DFT results

| Crystal | System | Functional | Remark | net growth per cycle (GPC) of Mo at 100 °C [atoms/nm²] |
|---|---|---|---|---|
| molybdenum thermal ALD on the Mo(110) surface by alternating MoO$_2$Cl$_2$ and CH$_3$CH(CH$_3$)OH pulses | doses: 10 Pa for 2 s then 100 Pa for 10 s, with 5 s purges | a mean-field microkinetic model on rev-vdW-DF2 (worse than guessing on published processes) | this model missed its lab check; saturation is unsure, as dense layers rebuild the surface; no growth of Mo; that may be false, as this functional puts deposition too far uphill; not yet steady | 0.00 |